DFT results

[PET-OMat-S (machine-learned potential)] Zr2PtAl3 (Cmmm): shear modulus (VRH average) = 62.43 GPa, polycrystalline Young's modulus (Hill) = 159.8 GPa, Poisson's ratio (Hill) = 0.280, longitudinal wave velocity of the polycrystalline aggregate = 5.341 km s⁻¹, aggregate shear-wave velocity VS = 2.953 km s⁻¹, θD^el = 375.7 K